Simulation summary

TiAlN2 (space group I41/amd), P migration by the interstitial mechanism, at rest P takes a site of N and pushes that atom out, in the fastest direction, within the (001) plane, under 1 bar of P2, as if the solution stayed dilute and no compound formed / PBEsol + harmonic transition-state theory on rescaled r2SCAN geometries and vibrations (remark: not checked against measurements; the small cell strains the interstitial, raising its energy; the small cell strains the saddle, raising its energy; one saddle of the network is mostly a move of host atoms, with an assumed prefactor) / log10 permeability in atoms/(m·s) at 100 °C -92.9 / log10 permeability in atoms/(m·s) at 400 °C -43.8 / log10 permeability in atoms/(m·s) at 800 °C -21.0
ruthenium dioxide (space group P4₂/mnm), interstitial B (Bᵢ) diffusion, B₂H₆/H₂ atmosphere with 1 bar of each gas, along the fastest direction [001], extrapolated from the dilute regime assuming no compound forms / PBEsol + harmonic transition-state theory on rescaled r2SCAN geometries and vibrations (remark: not checked against measurements; run without spin, though r2SCAN would give the crystal moments; beyond the dilute limit, so only a formal value) / log10 permeability in atoms/(m·s) at 100 °C 32.0 / log10 permeability in atoms/(m·s) at 400 °C 30.0 / log10 permeability in atoms/(m·s) at 800 °C 29.2
hafnium nitride (space group Fm3̄m), interstitial I (Iᵢ) diffusion, ground state I on a N site with the N atom pushed out, 1 bar I2, dilute limit, no compound formation / PBEsol + harmonic transition-state theory on rescaled r2SCAN geometries and vibrations (remark: not checked against measurements; the lowest interstitial has a host atom off its site, which may take a high barrier to reach; the small cell strains the interstitial, raising its energy; the small cell strains the saddle, raising its energy; a lower path may have been missed; reaching this path from the most stable site may cost more) / log10 permeability in atoms/(m·s) at 100 °C -218.3 / log10 permeability in atoms/(m·s) at 400 °C -113.2 / log10 permeability in atoms/(m·s) at 800 °C -64.3
Ni₂Al₃ (space group P3̄m1), interstitial S (Sᵢ) diffusion, stable site: S in place of Ni, Ni pushed out, fastest path inside the (001) plane, 1 bar partial pressure of S₂, dilute, no compound forming / RPBE + harmonic transition-state theory on rescaled r2SCAN geometries and vibrations (remark: not checked against measurements; the lowest interstitial has a host atom off its site, which may take a high barrier to reach; in the undisturbed crystal it would dissolve less, bind to vacancies more strongly and perhaps move faster; one saddle of the network is mostly a move of host atoms, with an assumed prefactor; reaching this path from the most stable site may cost more) / log10 permeability in atoms/(m·s) at 100 °C -4.4 / log10 permeability in atoms/(m·s) at 400 °C 5.6 / log10 permeability in atoms/(m·s) at 800 °C 10.3
tantalum nitride (space group P6̄m2), interstitial S (Sᵢ) diffusion, S on the N site with that N atom displaced, fastest direction, in the (001) plane, 1 bar each of H₂S and H₂, dilute limit, no compound formation / RPBE + harmonic transition-state theory on rescaled r2SCAN geometries and vibrations (remark: not checked against measurements; the small cell strains the interstitial, raising its energy; the small cell strains the saddle, raising its energy; a lower path may have been missed) / log10 permeability in atoms/(m·s) at 100 °C -131.9 / log10 permeability in atoms/(m·s) at 400 °C -64.5 / log10 permeability in atoms/(m·s) at 800 °C -33.1